Computed values

tetragonal CoInF7 in P4/nmm / r2SCAN+U+rVV10 / magnetization M 0.00 μB/atom
orthorhombic TiSnO4 in Pmc2_1 / r2SCAN / magnetization M 0.00 μB/atom
orthorhombic Cu3PdSbSe5 in Pma2 / r2SCAN+rVV10 / magnetization M 0.00 μB/atom
FeCo2Ga4 in Cmmm / r2SCAN / magnetization M 0.13 μB/atom